Computed values

| compound | system | method | remark | volume per cation site at the transition state [Å^3] | computed energy gap (at the transition state) [eV] |
|---|---|---|---|---|---|
| polar Pca2₁ phase of Hf0.5Zr0.5O2 with 6.25 cat.% Tb and compensating vacancies on 1.56% of O sites | zero stress, single Hf15Zr15Tb2O63 SQS, lowest-energy unconstrained switching path found, 32 f.u. reversed | r²SCAN+rVV10 | 4f levels left out | 33.89 | 4.17 |